DFT results

HfFeGe (I4/mmm), (100) surface, 7.5 Å film by LDA -> net spin moment 0.23 μB per atom
MnCoNi2 (I4/mmm) by r²SCAN -> net spin moment 1.58 μB per atom
BaCo<sub>2</sub>Si<sub>2</sub>, (101)-oriented film, ~11 Å thick, indexed on the ordered crystal's axes, outermost Si replaced by As by PBEsol -> net spin moment 0.09 μB per atom
FeCoSn<sub>2</sub> (P4/mmm, No. 123) by LDA -> net spin moment 0.34 μB per atom
(100)-oriented Mn<sub>2</sub>Fe<sub>2</sub>Co<sub>3</sub> surface (Imm2, No. 44), d<sub>slab</sub> = 3.6 Å by PBEsol (remark: doubtful) -> net spin moment 1.93 μB per atom
(110)-oriented Fe<sub>5</sub>Si surface (P4/mmm, No. 123), d<sub>slab</sub> = 7.9 Å by r²SCAN -> net spin moment 2.13 μB per atom
Ti<sub>2</sub>TaVO<sub>8</sub> (Imm2, No. 44) by TASK -> net spin moment 0.17 μB per atom
Fe<sub>2</sub>Pt<sub>3</sub>Cu (P4/mmm, No. 123) by GAM -> net spin moment 1.20 μB per atom
(11-20)-oriented NaCeSe<sub>2</sub> surface (R-3m, No. 166), d<sub>slab</sub> = 12.7 Å by PBEsol -> net spin moment 0.25 μB per atom
double perovskite Ba<sub>2</sub>YOsO<sub>6</sub> by HSE06 (remark: not the ground state) -> net spin moment 0.30 μB per atom
MoCoGe, (001)-oriented film, ~14 Å thick, indexed on the ordered crystal's axes, outermost Mo replaced by Zr by r²SCAN (remark: doubtful: the cells may be in different spin or electronic states, so their differences needn't come from the stated change) -> net spin moment 0.31 μB per atom
VSCl (C2/m, No. 12), nanosheet, 2 monolayers by rVV10 -> net spin moment 0.18 μB per atom
BaSr<sub>8</sub>Ca<sub>4</sub>, (100)-oriented film, ~7 Å thick, indexed on the ordered crystal's axes, outermost Ca replaced by Eu by HISS -> net spin moment 1.26 μB per atom
(100)-oriented MgCo<sub>4</sub>Ge<sub>6</sub> surface (I-42m, No. 121), d<sub>slab</sub> = 9.1 Å by PBEsol -> net spin moment 0.09 μB per atom
VFePt2 (Pmmn), (001) surface, 9.4 Å film by PBEsol (remark: doubtful) -> net spin moment 0.46 μB per atom
(11-20)-oriented Ru<sub>2</sub>Co<sub>3</sub>Ni surface (P3m1, No. 156), d<sub>slab</sub> = 7.8 Å by PBEsol -> net spin moment 0.97 μB per atom
Ni<sub>10</sub>Au<sub>2</sub>In<sub>3</sub>Co (Pmmm, No. 47) by r²SCAN -> net spin moment 0.36 μB per atom
(110)-oriented Hf<sub>5</sub>MoFe<sub>4</sub> surface (P4/mmm, No. 123), d<sub>slab</sub> = 8.8 Å by PBEsol -> net spin moment 0.21 μB per atom
CoAs2O6 (P-31m), (11-20) surface, 9.6 Å film by LDA+U (remark: not the ground state) -> net spin moment 0.33 μB per atom
CdCl2-type CoCl2 (R-3m) by r2SCAN+SOC -> net spin moment 1.00 μB per atom
(100)-oriented VSiSb surface (P4/nmm, No. 129), d<sub>slab</sub> = 8.8 Å by HSE06 -> net spin moment 0.27 μB per atom
(001)-oriented VNbO<sub>4</sub> surface (I4<sub>1</sub>/a, No. 88), d<sub>slab</sub> = 5.1 Å by r²SCAN -> net spin moment 0.33 μB per atom
HoTiGe (P4/nmm, No. 129) by SCAN+rVV10 -> net spin moment 1.74 μB per atom
MnRu<sub>5</sub> (P2/m, No. 10) by vdW-DF-C09 -> net spin moment 0.20 μB per atom